slab model of the orthorhombic Pca21 HfO2 (100) surface (free-standing, 12 cation layers), polar axis c, bare
functional: LDA on r2SCAN+rVV10 geometries
remark: not checked against measurements
surface energy γ (mean of both faces): 1.92 J m⁻²
E_rel (reference: bulk monoclinic P21/c): 300.6 meV per cation
energy of the parent bulk crystal relative to the bulk monoclinic (P21/c) phase: 48.6 meV per cation
abs(E_vac(top face) − E_vac(bottom face)): 0.00 eV

NH2/NH-terminated amorphous Si3N4 (4.3 NH2/nm², 4.3 NH/nm²), reaction N-H* + HfCl4 → N-HfCl3* + HCl at a full inhibitor layer of butyltrihydroxysilane (bound by Si(nBu)(OH)3 + NH2* → SiC4H11O3* + NH3; 3.4 per nm²), 1.16 nm² cell, gas at 10 Pa
functional: transition-state theory on r2SCAN+rVV10
remark: not checked against measurements; an unconfirmed saddle; its edge-sharing tetrahedra may be unusually reactive; one patch of a glass that a learned potential made; the separated products may be too high; the slab has a lower form; with estimated vibrations
log10 of the net turnover frequency in s⁻¹ at 150 °C, neglecting competing reactions: -16.2
log10 of the net turnover frequency in s⁻¹ at 250 °C, neglecting competing reactions: -13.5
log10 of the net turnover frequency in s⁻¹ at 350 °C, neglecting competing reactions: -11.6

wurtzite ZnO with Na on 4.17% of the cation sites and Al on 4.17% of the cation sites, stress-free, one quasi-random Zn44Na2Al2O48 cell
functional: r2SCAN+rVV10
remark: not checked against measurements
piezoelectrically stiffened longitudinal sound velocity along the c axis: 6.50 km s⁻¹

amorphous SiO2 of ordinary density, built by bond switching, one NH3 molecule, at one cell's bottleneck, in a ring of 9 Si and 9 O atoms, centred 2.46 Å from the nearest atom of the undisturbed glass, closest contact H to O 2.33 Å
functional: r2SCAN+rVV10
remark: not checked against measurements; the glass is a bond-switching model
Ea for permeation (highest transition state on the easiest route through the glass vs. the free gas): 0.05 eV
diffusion energy barrier ΔE_diff (top of the easiest pathway through the glass, with the lowest-energy site as zero): 0.70 eV
zero-point vibrational energy correction to the permeation barrier height: 0.09 eV

Hf-doped β-Ga2O3 (C2/m, 2.5% of Ga sites substituted, 9.5×10²⁰ cm⁻³), periodic array of neutral dopants, site beside 6 O, at the undoped r2SCAN lattice, no spin-orbit coupling
functional: LAK on r2SCAN geometries
remark: the same calculation in HSE06 missed its lab check
Drude optical mass parallel to a for the undoped host bands rigidly filled with the same number of conduction electrons: 0.436 mₑ
optical effective mass along b of the undoped host in the rigid-band approximation at the same electron concentration: 0.425 mₑ
conductivity effective mass normal to a and b for the undoped host with rigid bands filled to the same electron concentration: 0.419 mₑ

zinc-blende InP [F-43m], Na on In's site, charge -2, no free-carrier scattering
functional: PBEsol (partly with r2SCAN force constants) + T-matrix and Boltzmann transport
remark: the same calculation in r2SCAN missed its lab check on dopants that give free carriers; the defect's scattering is probably a little low
defect concentration at which κ_latt(300 K) is 10% below its defect-free value: 9.3e+17 cm^-3
defect concentration at which κ_latt(300 K) is 50% below its defect-free value: 2e+19 cm^-3

capacitor stack at 0 V (film: wurtzite Al0.75Sc0.25N (0001), both electrodes: B-terminated ZrB2 (0001)), 8 cation planes thick, ordered alloy with zigzag chains of the rarer cation, AlB2-type ZrB2 strained to fit the film, abrupt single-domain model, planes counted from the interface that the polarization points away from
functional: r2SCAN+rVV10
remark: not checked against measurements
layer-resolved density of states at EF for cation layer 7: 0.0024 per eV per cation
layer-resolved density of states at EF for cation layer 8: 0.018 per eV per cation

single Ti atom on freestanding 1T-PtSe2 monolayer with one Se vacancy in the top Se layer
functional: r2SCAN+rVV10
remark: this method missed its lab check; a lower state that displaces an atom of the sheet isn't counted
binding energy at the most stable site, relative to the free atom (positive = bound): 6.21 eV
relative energy of the deepest site (zero: Ti atom in its bulk): -1.33 eV

Si27C18O45H54 model of organosilicate glass (SiCOH) with a methyl-to-silicon ratio of 2:3, one CO molecule, at one cell's bottleneck, centred 1.38 Å from the nearest atom of the undisturbed glass, closest contact O to H 2.39 Å
functional: PBE0-D3(BJ) on r2SCAN+rVV10 geometries
remark: not checked against measurements; the glass is a bond-switching model; one of the path's saddles is unconfirmed, so the barrier may be too low
Ea for permeation (highest transition state on the easiest route through the glass vs. the free gas): 0.21 eV
diffusion energy barrier ΔE_diff (top of the easiest pathway through the glass, with the lowest-energy site as zero): 0.48 eV

low-density non-crystalline InGaZnO4 (mass density 5.24 g/cm³), Zn atom (bonded to 4 O; 3.06 Å from the defect) at an O vacancy (charge +2; the missing O was bonded to 1 In, 1 Ga and 1 Zn; nearest metals In at 2.2 Å, Zn at 2.2 Å, Ga at 2.8 Å, Zn at 3.1 Å and In at 3.5 Å)
functional: r²SCAN
remark: not checked against measurements; a learned potential made the glass; includes a lasting rearrangement of the glass; without the cell's charged background, about 0.2 eV higher per unit of positive charge; with the core hole its sign may differ
initial-state Zn 1s core-level binding energy shift relative to the Zn average in the defect-free film: 0.48 eV
defect-induced initial-state shift in the Zn 1s binding energy of the same atom: 0.09 eV

gaseous As4, name: tetraarsenic
functional: ωB97M-V//ωB97X-D3(BJ)
weight of As-centered 4p orbitals in the relaxed anion's excess-electron orbital: 96 %
rms radius of the added electron's orbital at the anion equilibrium geometry: 2.5 Å

reaction RuCp2* + O* → Ru(cyclo[CCHCHCHCH])(Cp)* + OH* on Ru(0001)
functional: harmonic transition-state theory on optB88-vdW//rev-vdW-DF2
remark: the same calculation in rev-vdW-DF2 missed its lab check on barriers
log10(kf/s⁻¹) at 200 °C, per site at unit coverages: 4.6
log10(kf/s⁻¹) at 300 °C, per site at unit coverages: 5.9
log10(kf/s⁻¹) at 400 °C, per site at unit coverages: 6.9
common logarithm of the rate constant of the back reaction in s⁻¹ per site, at 300 °C and unit coverages: -8.9

gaseous H2CS, name: thioformaldehyde
functional: ωB97M-V//ωB97X-D3(BJ)
IP_vert: 9.30 eV
adiabatic ionization potential: 9.26 eV

bare Ge(111), with adatoms and rest atoms (2×2), etch step NF3(g) → F (on 1 Ge) + NF2 (near the surface, with no covalent bond to it) (NF3 breaking its N-F bond), 1.66 nm² cell
functional: r2SCAN+rVV10
remark: the path was followed in a higher electronic state
ZPE correction to the reaction energy (separated reactants → product): -0.04 eV

aqueous conversion of [Ru(NH3)(H2O)5]⁴⁺ (octahedral, triplet) to [Ru(NH3)(H2O)6]⁴⁺ (capped octahedral, singlet), balanced by liquid water
functional: PBE0-D3(BJ)/SMD//B3LYP-D4 with no outer waters
remark: not checked against measurements
ΔG°(25 °C): 53.9 kJ mol⁻¹

bare Cu(111), ordered monolayer of the thiol C8H18S (R-SH → RS* + ½ H2, R = octyl), 5.21 molecules per nm², 2 per cell
functional: optB88-vdW on rev-vdW-DF2 geometries
remark: not checked against measurements; noisy by about 0.05 eV
substrate work function before coating: 5.08 eV

C-type Sc2O3, copper at the scandium position, on the 8a site with 6 O neighbours at a mean 2.12 Å
functional: HSE
remark: this method missed its lab check on levels
zero-phonon line energy E_ZPL for capture of a hole by the defect with charge -2: 3.92 eV
structural relaxation energy after a defect of charge -2 captures a hole: 1.75 eV
average phonon energy for hole capture in charge state -2: 47 meV
HR factor S, lower limit (h⁺ capture, charge state -2): 37.0
classical barrier ΔEb for non-radiative hole capture in the -2 charge state: 0.67 eV
peak photon energy emitted if hole capture by the -2 charge state is radiative: 2.17 eV

displacement of H2O from [Ga(H2O)6]³⁺ by C3H4N2 to form [Ga(C3H4N2)(H2O)5]³⁺ in aqueous solution, ligand, in any protonation state: imidazole
functional: ωB97M-V/C-PCM//B3LYP-D4 with no outer waters
remark: the same calculation in ωB97M-V/SMD missed its lab check
log stability constant (log₁₀ K) at 25 °C: 10.4

SiGe (F-43m) with Bi replacing 0.926% of the Ge atoms (2.2×10²⁰ cm⁻³), ordered alloy, periodic array of neutral dopants, at the undoped r2SCAN lattice, no spin-orbit coupling
functional: TASK on r2SCAN geometries
remark: not checked against measurements
ΔEV on doping (host-core aligned): -0.010 eV
retained spectral weight at the valence band maximum (VBM): 100 %
proportion of the VBM wavefunction residing on Bi: 0.6 %
conduction-band shift ΔEc relative to the undoped crystal, aligned at the host cores: -0.043 eV
remaining spectral weight at the bottom of the conduction band: 95 %
fraction of the conduction band edge state on bismuth: 2.7 %

amorphous carbon-doped silicon oxide (SiCOH) with a methyl/Si molar ratio of unity (represented by Si22C22O33H66), reaction Si-O + HCl → Si-Cl + H-O of one molecule with one Si-O bond, at one 1.64 Å bond picked for a low transition state, with the attacked Si bonded to O at 1.62, O at 1.64, O at 1.65 and C at 1.84 Å, and the leaving O to 2 Si at an angle of 127° to the bond
functional: rev-vdW-DF2 on r2SCAN+rVV10 geometries
remark: barely checked against measurements; the glass is a bond-switching model; probably about 0.2 eV too low, to judge by coupled cluster on molecules
energy of the activated complex relative to the free gas and the bare glass: 0.75 eV
activation energy relative to the molecule's lowest-energy state next to the bond: 1.24 eV

bond cleavage in isolated RhO(OH)⁻ giving RhO⁻ + OH
functional: ωB97M-V//ωB97X-D3(BJ)
remark: not checked against measurements
dissociation energy at 0 K: 4.17 eV

a 4-atom Ag cluster on TiN(111), with a full layer of NH in the places of the next N, lowest form found, unreacted with the surface
functional: RPBE
remark: the same calculation in r2SCAN+rVV10 missed its lab check; a larger cell may hold a lower, longer shape; an idealized termination
Eb/n relative to isolated adatoms (positive = attractive): 0.71 eV
E_(N−1) + E1 − EN (adsorbed clusters and isolated adatom): 0.99 eV
formation energy per metal atom (reference: bulk metal): 0.97 eV
Eb/n relative to isolated gas-phase atoms (positive = bound): 1.04 eV
E_frag (2 + 2 atoms, fragments adsorbed): 0.83 eV

(100) face of β-ZrF4, reaction Zr* + 4 F* + HI(g) → Zr vacancy + ZrF3I(g) + HF(g) at a top Zr atom (originally bonded to 6 F), 1.54 nm² cell
functional: rev-vdW-DF2//r2SCAN+rVV10
remark: r2SCAN+rVV10 missed its lab check on which materials etch
overall reaction energy per atom removed: 2.93 eV

diamond cubic Si, pair made of the carbon interstitial and a substitutional carbon atom, charge 0, spin 1, about D2d symmetry, nucleus: Si with 4 Si at 2.35 Å, 3.43 Å from the atom with the most spin, mean of 8 alike
functional: HSE
remark: the isotropic part lacks core polarization
²⁹Si HFC Axx (principal value of smallest magnitude): -15.4 MHz
intermediate-magnitude principal value of the ²⁹Si hyperfine tensor: -15.8 MHz
²⁹Si A-tensor eigenvalue of greatest magnitude: -22.3 MHz